Simulation summary

| compound | symmetry | case | theory | remark | result |
|---|---|---|---|---|---|
| CaCo2B2N | I4/mmm, No. 139 | P_{N} defect, 1 in 5 | DFT-PBEsol | - | electronic density of states near the Fermi level (within about 0.4 eV) 0.727 states/eV per atom; spin polarization near the Fermi level -15.67 %; net spin magnetisation per cell 1.407 μB; maximum local spin moment 0.250 μB |
| Ni3Au2CuSn6 | P-31m | - | DFT-PBEsol | - | electronic density of states near the Fermi level (within about 0.4 eV) 0.425 states/eV per atom |
| Sc3AsTe3 | P21/m, No. 11 | neutral v_{As} defect, 28-atom cell | DFT-HSE06 | - | electronic density of states near the Fermi level (within about 0.4 eV) 0.192 states/eV per atom |
| Y5TeSe5 | C2/m | - | DFT-HSE06 | - | electronic density of states near the Fermi level (within about 0.4 eV) 0.301 states/eV per atom |
| titanium triselenide (TiSe3) | P21/m, No. 11 | - | DFT (LDA) | - | electronic density of states near the Fermi level (within about 0.4 eV) 0.199 states/eV per atom |
| Ba2Pd6AuB | R-3m, No. 166 | Pt_{Pd} defect, 1 in 24 | DFT-PBEsol | - | electronic density of states near the Fermi level (within about 0.4 eV) 0.273 states/eV per atom |
| Ba2Pt6SnGe | C2/m | neutral Pt vacancy (site 1 of 2), 30-atom cell | BLYP | - | electronic density of states near the Fermi level (within about 0.4 eV) 0.371 states/eV per atom |
| Fe2Ti3O8 | C2/m | - | DFT-PBEsol | - | electronic density of states near the Fermi level (within about 0.4 eV) 0.497 states/eV per atom; spin polarization near the Fermi level -95.25 %; maximum local spin moment 3.306 μB |
| Rh3Pt13 | Amm2, No. 38 | - | r²SCAN-L | - | electronic density of states near the Fermi level (within about 0.4 eV) 1.605 states/eV per atom |
| Zr6NiGa2 | P-62m, No. 189 | neutral Ga_{i} defect, 27-atom cell | TM | - | electronic density of states near the Fermi level (within about 0.4 eV) 0.961 states/eV per atom |
| TiNb2Ru6Al3 | C2/m, No. 12 | Cd_{Al} defect (site 2 of 2), 1 in 6 | r²SCAN+rVV10+SOC | - | electronic density of states near the Fermi level (within about 0.4 eV) 0.568 states/eV per atom |
| BaYPt2P2 | P-3m1, No. 164 | neutral v_{Ba} defect, 24-atom cell | mBEEF | - | electronic density of states near the Fermi level (within about 0.4 eV) 0.503 states/eV per atom |
| AgCuAu2Sn2 | Cmme, No. 67 | - | vdW-DF-C09 | - | electronic density of states near the Fermi level (within about 0.4 eV) 0.321 states/eV per atom |
| Ga7Al3 | P-1, No. 2 | neutral v_{Ga} defect (site 3 of 4), 30-atom cell | DFT-PBEsol | doubtful | electronic density of states near the Fermi level (within about 0.4 eV) 0.355 states/eV per atom |
| Y3Si2 | P4/mbm, No. 127 | Al_{Si} defect, 6.25% Al | DFT-r2SCAN | - | electronic density of states near the Fermi level (within about 0.4 eV) 0.767 states/eV per atom |
| ScZr12Zn3 | P4/mmm, No. 123 | W_{Zr} defect (site 3 of 5), 1 in 24 | SOGGA | - | electronic density of states near the Fermi level (within about 0.4 eV) 1.109 states/eV per atom |
| Cu2Al3 | P-3m1, No. 164 | Nb_{Al} defect (11-fold site), 1 in 18 | DFT-r2SCAN | - | electronic density of states near the Fermi level (within about 0.4 eV) 0.287 states/eV per atom |
| YRhPdIn | F-43m, No. 216 | - | DFT-HSE06 | - | electronic density of states near the Fermi level (within about 0.4 eV) 0.529 states/eV per atom |
| molybdenum mononitride (MoN) | P63/mmc, No. 194 | F_{N} defect, 1 in 16 | DFT-PBEsol | - | electronic density of states near the Fermi level (within about 0.4 eV) 0.460 states/eV per atom |
| Pd3In | Pm-3m, No. 221 | Mo_{In} defect, 1 in 8 | DFT-PBEsol | - | electronic density of states near the Fermi level (within about 0.4 eV) 0.618 states/eV per atom |
| Hf3Zr7Ga3Sb3 | P-62m, No. 189 | neutral Zr_{Hf} defect, 32-atom cell | r²SCAN+D3(BJ)-ATM | - | electronic density of states near the Fermi level (within about 0.4 eV) 0.544 states/eV per atom |
| MnIrPt2 | P4/mmm | - | DFT-r2SCAN | - | electronic density of states near the Fermi level (within about 0.4 eV) 0.769 states/eV per atom; maximum local spin moment 3.979 μB |
| NbMo11Al4 | Amm2 | Ga substituting for Al (next to 11 Mo and 1 Nb), 1 in 8 | DFT-HSE06 | - | electronic density of states near the Fermi level (within about 0.4 eV) 0.319 states/eV per atom |
| Fe15Pd | Pm-3m, No. 221 | - | N12 | - | electronic density of states near the Fermi level (within about 0.4 eV) 0.960 states/eV per atom; spin polarization near the Fermi level -6.27 %; maximum local spin moment 2.518 μB |
| zirconium disilicide (ZrSi2) | C2/c, No. 15 | Na_{Zr} defect, 1 in 10 | optB88-vdW | - | electronic density of states near the Fermi level (within about 0.4 eV) 0.226 states/eV per atom |
| PdPtCuAl | Fmmm | - | optB88-vdW | - | electronic density of states near the Fermi level (within about 0.4 eV) 0.269 states/eV per atom |
| TaRh | P4/nmm | - | BEEF-vdW | - | electronic density of states near the Fermi level (within about 0.4 eV) 0.852 states/eV per atom |
| Ag4Al3 | I4mm, No. 107 | Si_{Al} defect (site 1 of 3), 1 in 15 | mBEEF | doubtful | electronic density of states near the Fermi level (within about 0.4 eV) 0.317 states/eV per atom |
| VSnGe | P3212, No. 153 | - | MGGAC | - | electronic density of states near the Fermi level (within about 0.4 eV) 0.379 states/eV per atom; spin polarization near the Fermi level -13.27 %; maximum local spin moment 1.161 μB |
| YCu4Ga | Cmmm | neutral Cu vacancy (6-fold site), 36-atom cell | DFT-r2SCAN | - | electronic density of states near the Fermi level (within about 0.4 eV) 0.476 states/eV per atom |
| BaZnGa2Al | I-4m2 | neutral Ar interstitial, 25-atom cell | SOGGA | - | electronic density of states near the Fermi level (within about 0.4 eV) 0.287 states/eV per atom |
| Ba3CoC4 | P-1, No. 2 | - | DFT-HSE06 | - | electronic density of states near the Fermi level (within about 0.4 eV) 0.282 states/eV per atom |